Task: estimate the r2SCAN+rVV10 result for a gain peak (mostly the O-H stretch of hydrogen-bonded OH bonded to two Hf; the lower in wavenumber of 2 such) in the infrared difference spectrum (after less before, reacting groups only, field normal to the surface, 20 cm-1 line width) of the step O-H* + Si2Cl6 → O-Si(SiCl3)Cl2* + HCl (SiCl3 = trichlorosilyl) on OH-covered monoclinic HfO2(-111) (2.3 terminal OH nm⁻², 2.3 bridging OH nm⁻²) (1.3 nm² surface cell) (remark: not checked against measurements; the product may have lower forms).
Answer: height-matched single-line IR intensity gained per simulation cell 15 km/mol

Task: estimate the r2SCAN+rVV10//rev-vdW-DF2 result for the reaction Ni(iPr-dad)2* → Ni(iPr-dad)* + iPr-dad* on Ni/Si-terminated NiSi(111) precovered with 1.3 N(CH3)2 per nm² (1.54 nm² cell, iPr-dad: 1,4-diisopropyl-1,4-diazabutadiene) (remark: the same calculation in rev-vdW-DF2 missed its lab check on clean surfaces' barriers; the barrier may be too high, as the path starts above the reactants' lowest state; the clean surface's value is doubtful; DFT didn't follow the whole path).
Answer: ΔEa,app (covered − clean), with gas-phase reference states 0.45 eV

Q: What does G0W0@ωB97X-D3(BJ)//ωB97X-D3(BJ) give for gaseous Co(NMe2)2 (name: bis(dimethylamido)cobalt) (remark: not checked against measurements)?
A: The binding energy of the occupied level numbered 25 from the HOMO, degenerate sets counted once is 15.8 eV, the binding energy of the occupied level numbered 26 from the HOMO, degenerate sets counted once is 19.7 eV, the binding energy of the occupied level numbered 27 from the HOMO, degenerate sets counted once is 22.5 eV and the binding energy of the occupied level numbered 28 from the HOMO, degenerate sets counted once is 26.9 eV.

Task: estimate the r2SCAN ΔSCF on r2SCAN+rVV10 geometries result for an F atom (bonded to Si, and to Mo of the surface) of intact adsorbed SiMe3F on pristine molybdenum (110) substrate (at a coverage of 0.89/nm²) (remark: not checked against measurements; at best metastable, as a reacted form is lower).
Answer: core-level F 1s binding-energy shift (relative to F bonded to Si in gaseous SiMe3F, after adding the adsorbate-free surface's work function) -0.64 eV, initial-state part of the F 1s shift (relative to F bonded to Si in gaseous SiMe3F, after adding the adsorbate-free surface's work function) 2.09 eV and final-state (screening) part of the F 1s shift (relative to F bonded to Si in gaseous SiMe3F, after adding the adsorbate-free surface's work function) -2.73 eV

Task: estimate the r2SCAN+rVV10 result for a neutral Sn atom on Si's site in H/3C-SiC(001)-2×1 (1.52 nm² supercell).
Answer: mean Sn–host bond length ⟨d⟩ at a site in the outermost atomic layer 2.79 Å, average length of the Sn–host bonds in the third atomic layer, in the trough between dimer rows 2.09 Å, mean Sn–host bond length at a layer-3 site under a dimer row 2.11 Å and mean Sn–host bond length at a layer-9 site 2.09 Å

Q: What does DFT-r2SCAN give for a Ga atom (neighbours O at 1.83, 1.83, 1.86 and 1.88 Å; nearest metal Ga at 2.82 Å; 4.97 Å from the defect) at an O vacancy holding one H (charge 0; as H on metal; the missing O was bonded to 3 Ga; nearest metals Ga at 1.9 Å, Ga at 2.1 Å, Ga at 2.3 Å, Ga at 3.1 Å and Ga at 3.1 Å) in non-crystalline Ga2O3 (remark: not checked against measurements; a learned potential made the glass; this method's Ga and In couplings were 30 to 70% too small in two measured radicals; the isotropic part lacks core polarization; this form is never the stable one in HSE06)?
A: The isotropic hyperfine coupling a_iso of gallium-69 is 116 MHz, the smallest-magnitude principal value of the ⁶⁹Ga hyperfine tensor is 112 MHz, the principal ⁶⁹Ga hyperfine coupling constant of intermediate magnitude is 113 MHz and the largest-magnitude ⁶⁹Ga A-tensor principal component is 123 MHz.

Task: estimate the DFT-HSE06 result for B on Si's site next to Bi on Si's site in diamond cubic Si (space group Fd-3m) (in its lowest form at each charge).
Answer: relaxation volume in charge state 0 -1.8 Å³, dE_f/dε for biaxial strain in the (001) plane, tension positive, q = 0 14 meV/%, lowest slope of formation energy vs. tensile strain among defect orientations, uniaxial stress along [110], charge 0 -1 meV/% and dE_f/dε for uniaxial stress ∥ [110] (ε > 0 in tension, q = 0, max. over orientations) 14 meV/%

Task: estimate the RPBE ΔSCF on r2SCAN+rVV10 geometries result for an O atom (bonded to S, and to Ti of the surface) of intact adsorbed SOCl2 on TiN(100) (clean surface) (at a coverage of 0.86/nm²) (remark: not checked against measurements; partly dissociated, with a bond stretched by over 18%; at best metastable, as a reacted form is lower).
Answer: BE(O 1s) + Φ(adsorbate-free surface) − BE(O 1s, O bonded to S in SOCl2 gas) -5.27 eV

Task: estimate the DFT-r2SCAN result for the Al_Y–Si_Y pair in cubic Y2O3 (space group Ia-3, cubic) (defect charge -1, sites: Y (6 × O at 2.28 Å) and Y (6 × O at 2.25–2.33 Å)) (remark: such values missed their lab check, which had only other elements).
Answer: Y 3d XPS binding energy shift from the pristine host (initial-state approximation, one atom 5.4 Å away from the defect center) -0.07 eV

Task: estimate the ωB97M-V//r2SCAN+rVV10 result for the reaction Al(NMe3)* + 3 F* → Al vacancy + AlF3(NMe3)(g) at a top Al atom (originally bonded to 6 F) on sixfold-coordinated site on the α-AlF3 (01-12) surface (1.92 nm² supercell) (remark: not checked against measurements; a state may be metastable).
Answer: desorption energy of the volatile etch product 5.18 eV

Task: estimate the DFT-r2SCAN result for vanadium at the Al position in GaAl7N8 (space group Cm, monoclinic) (ordered-alloy cell, site 4b, N coordination number 4, mean interatomic distance to these N atoms 1.89 Å).
Answer: Bader charge on V for defect charge state q = +2 2.04 e, Bader charge on V for defect charge state q = +1 1.89 e, Bader charge on V for defect charge state q = 0 1.67 e and Bader charge on V for defect charge state q = -1 1.37 e

Q: What does r2SCAN on r2SCAN+rVV10 geometries give for an N atom (bonded to 2 C and Si, and to In of the surface) of intact adsorbed SiMe2(NMe2)2 on bare In0.5Ga0.5As(110) (coverage 0.69 per nm²) (remark: the alloy is an ordered stand-in)?
A: The Bader charge on N in the ground state is -1.45 e, the N Bader charge (core-hole state, incl. hole charge) is -1.31 e and the change in adsorbate Bader electron population from the ground state to the core-hole state (overestimates electron transfer) is 0.22.

Q: What does r2SCAN on r2SCAN+rVV10 geometries give for one Ar atom in amorphous TiSi2O6 (at one cell's lowest site, centred 3.08 Å from the nearest atom of the undisturbed glass, closest contact Ar to O 3.13 Å) (remark: not checked against measurements; a learned potential made the glass)?
A: The incorporation energy E_inc (free-gas reference, negative means bound) is -0.06 eV.

Q: What does RPBE//rev-vdW-DF2 give for the reaction RuOF4* → RuF4* + O* on Ru(0001) precovered with 11.8 F per nm² (1.02 nm² cell) (remark: the reactant is unbound in this method, so this means little)?
A: The transition-state energy relative to the adsorbed reactant is 3.51 eV.

Q: What does r2SCAN-D4//ωB97X-D3(BJ) give for the gas-phase protolysis SiCl4 + CH3SH → SiCl3SCH3 + HCl (remark: the same calculation in ωB97M-V missed its lab check on activation energies)?
A: The enthalpic barrier at 298 K from infinitely separated reactants along the singlet reaction path is 109.0 kJ/mol.

Q: What does HSE06 ΔSCF on r2SCAN+rVV10 geometries give for a surface Al atom (bonded to 3 N and F; 1.8 Å below the adsorbate-free surface's top heavy atom) beside intact adsorbed TiCl4 on AlN(0001) slab with three F adatoms per four first-layer Al atoms (at a coverage of 1.00/nm²) (remark: its lab check passed, but had no case like this; the slab has an unscreened polarization field; the slab's own field lowers the top's lines by roughly 0.55 eV against the substrate's; a bond of the surface opens)?
A: The aluminum 2p3/2 core-electron binding energy shift (ΔCEBE) from the same level in the substrate is 0.91 eV.